First-principles data

We ran r2SCAN on a (11-20) slab of hexagonal AgCuGa2O4 (No. 187) (outermost layer AgCuGa2O4, subsurface AgCuGa2O4, from the bulk band edges) and found that its electron affinity is 4.0 eV. When a (01-12) slab of rhombohedral V2Fe3Ge2 (No. 160) (outermost layer 2 V, subsurface 2 Fe, from the bulk band edges) is calculated with r2SCAN, the electron affinity is 3.5 eV. When a (100) slab of topaz (Al2SiO4F2) (outermost layer a half-occupied layer of O2F4, subsurface 2 Al, from the bulk band edges) is calculated with HSE06, the electron affinity is 3.4 eV. When the (001) surface of BaMg2P2 (I4/mmm) (ending in half a plane of Ba over P, from the bulk band edges) is calculated with HSE06, the electron affinity is 0.8 eV. When a (010) slab of monoclinic OsSbS (No. 14) (outermost layer SbS, subsurface Os, from the bulk band edges) is calculated with HSE06, the electron affinity is 3.6 eV. When a (001) slab of monoclinic BaSrSiS4 (No. 11) (outermost layer Ba, subsurface S, from the bulk band edges) is calculated with r2SCAN+rVV10, the electron affinity is 0.9 eV. We ran HSE06 on a (0001) slab of trigonal GeAs4Te7 (No. 164) (outermost layer Te, subsurface As, Te and As, from the bulk band edges) and found that its electron affinity is 4.3 eV. We ran HSE06 on a (110) slab of monoclinic PaCl5 (protactinium pentachloride) (No. 15) (outermost layer Cl, subsurface Cl and Cl, from the bulk band edges) and found that its electron affinity is 5.0 eV. We ran r2SCAN on the (10-10) surface of Ba3Hf2TiO9 (P-3m1) (ending in half a plane of O over BaHfO, 2 O and BaHfO, from the bulk band edges) and found that its electron affinity is 3.3 eV. When a (110) slab of orthorhombic ZnMnSiO4 (No. 63) (outermost layer a half-occupied layer of Mn, subsurface 3 O, from the bulk band edges) is calculated with r2SCAN+U, the electron affinity is 2.2 eV. When a (001) slab of inverse spinel magnesium indium oxide (No. 91) (outermost layer a half-occupied layer of In, subsurface O, MgInO3, In, MgInO3, O, In and MgInO4, from the bulk band edges) is calculated with r2SCAN, the electron affinity is 4.3 eV. We ran HSE06 on a (010) slab of orthorhombic Dy3InS6 (No. 58) (outermost layer Dy, subsurface S and S, from the bulk band edges) (remark: 4f levels left out) and found that its electron affinity is 3.6 eV. When a (001) slab of monoclinic MgSiAsP (No. 9) (outermost layer a half-occupied layer of AsP, subsurface MgSi, from the bulk band edges) is calculated with r2SCAN, the electron affinity is 4.2 eV. When the (100) surface of InAlSb2 (P-4m2) (ending in AlSb over InSb, from the bulk band edges) is calculated with HSE06, the electron affinity is 3.8 eV. We ran r2SCAN on a (110) slab of monoclinic CaMgSi2O6 (calcium magnesium metasilicate) (No. 15) (outermost layer O, subsurface Ca, from the bulk band edges) and found that its electron affinity is 2.2 eV. We ran r2SCAN on a (01-12) slab of rhombohedral Cs2NaAl3F12 (No. 166) (outermost layer 2 F, subsurface F, from the bulk band edges) and found that its electron affinity is 1.1 eV. When a (001) slab of triclinic CuAuF4 (No. 2) (outermost layer Au, subsurface F, from the bulk band edges) is calculated with HSE06, the electron affinity is 5.8 eV. We ran HSE06 on a (100) slab of tetragonal Ba4Hf3S10 (No. 139) (outermost layer Ba4Hf3S10, subsurface Ba4Hf3S10, from the bulk band edges) and found that its electron affinity is 3.9 eV. We ran HSE06 on the (110) surface of Li2MnSiO4 (Pmn21) (ending in Mn over O, from the bulk band edges) and found that its electron affinity is 0.5 eV. When a (110) slab of tetragonal KNa2BN2 (No. 139) (outermost layer a half-occupied layer of Na, subsurface KBN2, from the bulk band edges) is calculated with r2SCAN, the electron affinity is -0.6 eV. We ran HSE06 on the (100) surface of Ba2SmOsO6 (Fm-3m) (ending in SmOsO4 over O, from the bulk band edges) (remark: 4f levels left out) and found that its electron affinity is 2.6 eV. We ran HSE06 on a (110) slab of orthorhombic ZnBeSe2 (No. 33) (outermost layer ZnSe, subsurface ZnSe, from the bulk band edges) and found that its electron affinity is 2.6 eV. We ran HSE06 on a (110) slab of monoclinic Ba2ZnSi2O7 (No. 15) (outermost layer O, subsurface O and Si, from the bulk band edges) and found that its electron affinity is 1.7 eV. When a (001) slab of tetragonal Cu2InGaTe4 (No. 82) (outermost layer a half-occupied layer of CuIn, subsurface 2 Te, from the bulk band edges) is calculated with HSE06, the electron affinity is 3.6 eV. When a (010) slab of orthorhombic YCrS3 (No. 62) (outermost layer a half-occupied layer of Cr, subsurface S, from the bulk band edges) is calculated with HSE06, the electron affinity is 4.3 eV. When a (010) slab of monoclinic Ba3P14 (No. 14) (outermost layer a half-occupied layer of Ba, subsurface P, from the bulk band edges) is calculated with HSE06, the electron affinity is 1.9 eV. When a (101) slab of tetragonal Bi2O2Te (bismuth oxytelluride) (No. 139) (outermost layer Bi, subsurface O, from the bulk band edges) is calculated with r2SCAN, the electron affinity is 3.7 eV. When a (11-24) slab of hexagonal Ba3(BO3)As (No. 194) (outermost layer BaO, subsurface BaBOAs, from the bulk band edges) is calculated with HSE06, the electron affinity is 0.7 eV. When a (110) slab of orthorhombic Mg3Fe2O7 (No. 36) (outermost layer O, subsurface Mg and O, from the bulk band edges) is calculated with r2SCAN+U, the electron affinity is 5.5 eV. We ran r2SCAN on a (101) slab of orthorhombic Sr4AlRuO8 (No. 65) (outermost layer Sr4AlRuO8, subsurface Sr4AlRuO8, from the bulk band edges) and found that its electron affinity is 3.0 eV. When a (121) slab of botallackite (copper oxychloride) (outermost layer 3 O, subsurface H3Cl, from the bulk band edges) is calculated with r2SCAN+rVV10, the electron affinity is 4.8 eV. When a (110) slab of high-temperature clinoenstatite (magnesium metasilicate) (No. 15) (outermost layer O, subsurface Mg, from the bulk band edges) is calculated with r2SCAN, the electron affinity is 2.4 eV.